Simulation summary

formula & system & functional & remark & result \\
\hline
CH$_2$/Rh(100) & - & RPBE//rev-vdW-DF2 & the same calculation in rev-vdW-DF2 missed its lab check & formation energy ΔE$_f$ with respect to gaseous CH$_4$ and H$_2$ 1.12 eV \\
H_O in a-InLaO (In:La = 5:1) & mean over sites, Fermi level at the conduction band minimum, against ½O2 and ½H2 & DD-PBE0 & a learned potential made the glass; not checked against measurements; some of its traps are shallow in r2SCAN, and may ionise in a larger cell & formation energy of the defect in the -1 charge state 4.24 eV \\